At the B3LYP-D4/C-PCM level, the second transition state in the aqueous cleavage of the Si-N bond of Si(NH2)3-NHSiH3 (a cluster model of silicon nitride) by HF2⁻ with NH4⁺ (3 further explicit waters, etchant at 1 mol/L, its parts already together, associative path; at this point: H transfer) shows a r(Si–N_leaving) of 1.818 angstrom and a modulus of the imaginary frequency ωi of 1015 1/cm. According to ωB97M-V//ωB97X-D3(BJ), gaseous ZrFCl3 (name: trichlorofluorozirconium) has a change in cation energy upon geometry optimization from the neutral structure of -0.70 eV and an energy change of the anion on relaxation from the neutral geometry of -0.68 eV. According to DD-PBE0, F on O's site in amorphous In-Ga-Zn oxide (In:Ga:Zn = 3:2:1) (at an O site originally bonded to Ga at 1.85 Å, Ga at 1.88 Å, In at 2.20 Å) (remark: a learned potential made the glass; not checked against measurements; one site in one model) has an incorporation energy of ½F2 into the O vacancy (initial charge 0, final charge +1, Fermi energy at the CBM, negative if exothermic) of -4.42 eV and an incorporation energy of ½F2 into the O vacancy (initial charge +2, final charge +1, Fermi energy at the CBM, negative if exothermic) of -4.41 eV. According to RPBE//r2SCAN+rVV10, the etch step *Au + *Br → AuBr(g) (the Au is an adatom, and takes Br from the terrace) on Au(111) with a terrace Br coverage of 0.9 nm⁻² (periodic surface cell, 1.16 nm² in area) (remark: not checked against measurements; a higher saddle may lie on the way; another form of the site takes a further ligand with no barrier; the saddle may be that of another motion) has an E_act of -0.03 eV, a reverse activation energy from the adsorbed products of 0.30 eV and an effective activation energy Ea,eff (largest uphill climb from any state to a later one, desorption included) of 1.20 eV.